{"formula": "Bi3SbTe6", "case": "two-dimensional (2D) nanosheet", "xc": "PBE+D3(BJ)", "formation energy from the elements [eV/atom]": -0.11}